isolated Zr atom on defective free-standing ML GaSe (one V_Se, upper face); HSE06+rVV10 on r2SCAN+rVV10 geometries (remark: not checked against measurements; assumes that the spin changes freely; a lower state that displaces an atom of the sheet isn't counted); through-plane migration barrier across the sheet from the deepest site: 2.84 eV